a free-standing (010) film of 3 cation layers cut from brookite (Pbca) TiO2, indexed on a 9.2 × 5.4 × 5.1 Å cell, bare / r²SCAN+rVV10 (remark: not checked against measurements; these methods wrongly put other TiO2 phases below rutile) / energy above the bulk P42/mnm rutile phase: 591.7 meV per cation / energy of the parent bulk crystal relative to bulk rutile (P42/mnm): -15.8 meV per cation